DFT results

PBEsol+D3 run on AsB2Sb [R3m], biaxially strained by +2.4% in the (0001) plane, cell otherwise fixed finished: E_strain = 16.16 meV atom⁻¹, average of the two in-plane principal stresses (tension taken as positive) = 6.822 GPa
r2SCAN meta-GGA run on ordered Mg0.5Zn0.5S0.25Se0.75 [P3m1], -1% strain applied along the [11-20] axis finished: E_strain = 0.470 meV atom⁻¹, σ (uniaxial, tension positive) = -0.643 GPa
Stillinger-Weber (force field) run on ordered Cd0.75Zn0.25S0.125Se0.875 [P3m1], (0001) biaxial strain, ε = +1.5% finished: E_strain = 4.456 meV atom⁻¹, average of the two in-plane principal stresses (tension taken as positive) = 1.800 GPa
r²SCAN+D3(BJ) run on BrClHNa [Cm], biaxially strained by +1.5% in the (100) plane, cell otherwise fixed finished: E_strain = 1.257 meV atom⁻¹, average of the two in-plane principal stresses (tension taken as positive) = 0.509 GPa
DFT-LDA run on PbTi2SnO6 [Amm2], +2.4% biaxial strain in the (001) plane (remark: doubtful: it relaxed to a cell whose proportions differ from the given one's by over 8%) finished: E_strain = 7.040 meV atom⁻¹, average of the two in-plane principal stresses (tension taken as positive) = 4.316 GPa
DFT (PBEsol) run on Mg2O4Ti [P-3m1], +4.5% [1-100]/[0001] shear strain finished: E_strain = 2.919 meV atom⁻¹, shear stress σ_s = 1.877 GPa
DFT-LDA run on Ga2Se2Te [I4_1md], biaxially strained by +4.5% in the (100) plane, cell otherwise fixed finished: E_strain = 20.43 meV atom⁻¹, average of the two in-plane principal stresses (tension taken as positive) = 2.439 GPa
PET-OMAD-S (machine-learned potential) run on Ag2AsCuTe4 [I-4], (110) biaxial strain, ε = +2% finished: E_strain = 4.799 meV atom⁻¹, average of the two in-plane principal stresses (tension taken as positive) = 1.296 GPa
r²SCAN+rVV10 run on α-MoTe2, (0001) biaxial strain, ε = -2% finished: E_strain = 10.66 meV atom⁻¹, average of the two in-plane principal stresses (tension taken as positive) = -3.303 GPa
rSCAN run on CoNbSi [F-43m], +3% strain applied along the [111] axis finished: E_strain = 11.08 meV atom⁻¹, σ (uniaxial, tension positive) = 8.206 GPa
DFT (PBEsol) run on O12Sc6W [R-3], +5.4% [1-100]/[0001] shear strain finished: E_strain = 9.708 meV atom⁻¹, shear stress σ_s = 5.155 GPa
DFT (PBEsol) run on MgSe [P42/mnm], +1.6% biaxial strain in the (100) plane, other dimensions held finished: E_strain = 4.129 meV atom⁻¹, average of the two in-plane principal stresses (tension taken as positive) = 1.528 GPa
MACE-MPA-0+D3(BJ) (machine-learned potential) run on SrGeP2O8 [C2/m], +1% uniaxial strain along [010], other dimensions held finished: E_strain = 0.969 meV atom⁻¹, σ (uniaxial, tension positive) = 2.473 GPa
SevenNet-l3i5 (machine-learned potential) run on Br6CsW [R-3m], biaxially strained by +4.5% in the (0001) plane, cell otherwise fixed finished: E_strain = 3.359 meV atom⁻¹, average of the two in-plane principal stresses (tension taken as positive) = 0.249 GPa
PET-MAD-S 1.6 (machine-learned potential) run on F6In2Zr [C2/m], -1% strain applied along the [100] axis finished: E_strain = 0.234 meV atom⁻¹, σ (uniaxial, tension positive) = -0.369 GPa
PET-MAD-S 1.6 (machine-learned potential) run on alpha-O7V2Zn2, +2.25% [010]/[100] shear strain finished: E_strain = 0.523 meV atom⁻¹, shear stress σ_s = 0.555 GPa